1. parallel bilayer MoSi₂N₄, AbBcBbA BcCaCcB → AbBcBbA CaAbAaC sliding, at +2% biaxial strain, sites lettered from the bottom, anions in capitals: DFT-LDA (remark: the same calculation in r2SCAN+rVV10 missed its lab check) width of a shear domain wall (Frenkel-Kontorova model) 7.10 nm
2. a bilayer of H-WSeTe (Se-W-Te from the bottom) on H-WSeTe (Te-W-Se from the bottom) sliding from AbA BcB to AbA CaC stacking, sites lettered from the bottom, anions in capitals: r2SCAN+rVV10 (remark: this method missed its lab check) width of a shear domain wall (Frenkel-Kontorova model) 4.09 nm
3. parallel-aligned 2L GaS under interlayer sliding from AbbA-BccB to AbbA-CaaC stacking, under a vertical pressure of 2 GPa, sites lettered from the bottom, anions in capitals: rev-vdW-DF2 (remark: the same calculation in r2SCAN+rVV10 missed its lab check) width of a shear domain wall (Frenkel-Kontorova model) 2.95 nm
4. bilayer of HfSSe (Se-Hf-S from the bottom) on HfSSe (S-Hf-Se from the bottom) sliding from AbC AcB to AbC BaC stacking, sites lettered from the bottom, anions in capitals: DFT-LDA (remark: the same calculation in r2SCAN+rVV10 missed its lab check) width of a shear domain wall (Frenkel-Kontorova model) 4.31 nm
5. bilayer CdBr₂ in antiparallel alignment as it slides from the AbC AcB to the AbC BaC configuration, sites lettered from the bottom, anions in capitals: optB86b-vdW (remark: the same calculation in r2SCAN+rVV10 missed its lab check; sensitive to the choice of valence shells) width of a shear domain wall (Frenkel-Kontorova model) 2.80 nm
6. WSSe/WSSe bilayer whose lower layer has its Se side up and upper layer its Se side down (S-W-Se then Se-W-S from the bottom), sliding from AbA BcB to AbA CaC, at +4% biaxial strain, sites lettered from the bottom, anions in capitals: optB86b-vdW (remark: the same calculation in r2SCAN+rVV10 missed its lab check; sensitive to the choice of valence shells) width of a shear domain wall (Frenkel-Kontorova model) 3.74 nm